Simulation summary

| crystal | symmetry | case | theory | remark | result |
|---|---|---|---|---|---|
| Zn2PH | P-6m2 | - | SCAN | doubtful: the average over energy may be far from the value at the Fermi level itself, and can even change the other way | density of states N(E) averaged over approximately E_F ± 0.2 eV 0.040 states/eV per atom |
| trigonal Ag2In3 | P-3m1 | - | PBE | - | density of states N(E) averaged over approximately E_F ± 0.2 eV 0.406 states/eV per atom |
| cubic LaCoO3 | - | - | WC | - | density of states N(E) averaged over approximately E_F ± 0.2 eV 0.848 states/eV per atom; spin polarization near the Fermi level -80.09 % |
| rhombohedral PdCoOS | R3m | +2% equibiaxial strain in (11-20) | LAK | doubtful | density of states N(E) averaged over approximately E_F ± 0.2 eV 0.199 states/eV per atom |
| hexagonal ZrReS4 | P-6m2 | -0.5% equibiaxial strain in (0001) | LDA+SOC | - | density of states N(E) averaged over approximately E_F ± 0.2 eV 0.611 states/eV per atom |
| hexagonal ReSSe | P-6m2 | - | LDA | - | density of states N(E) averaged over approximately E_F ± 0.2 eV 0.840 states/eV per atom |
| cubic YScFe4 | F-43m | - | r²SCAN | - | density of states N(E) averaged over approximately E_F ± 0.2 eV 0.747 states/eV per atom; spin polarization near the Fermi level -19.63 %; maximum local spin moment 2.336 Bohr magnetons |
| tetragonal HfCo2Si2 | I4/mmm | - | r²SCAN | - | density of states N(E) averaged over approximately E_F ± 0.2 eV 0.413 states/eV per atom |
| trigonal ZrWSi | P3m1 | - | SCAN | - | density of states N(E) averaged over approximately E_F ± 0.2 eV 0.494 states/eV per atom; avg. Fermi velocity v_F 4.088 10⁵ m/s |
| fluorite-type TiH2 | - | [111] axis strained uniaxially by -2.4% | r²SCAN | - | density of states N(E) averaged over approximately E_F ± 0.2 eV 0.447 states/eV per atom; avg. Fermi velocity v_F 2.184 10⁵ m/s; strain energy -1.972 meV/atom; uniaxial stress σ (positive in tension) 1.110 GPa |
| CaPdH3 | Pm-3m | on the lattice of CaNiH3 | PBE | doubtful | density of states N(E) averaged over approximately E_F ± 0.2 eV 0.128 states/eV per atom |
| PtAgCu2 | P2/m | - | LAK | - | density of states N(E) averaged over approximately E_F ± 0.2 eV 0.299 states/eV per atom; avg. Fermi velocity v_F 8.226 10⁵ m/s |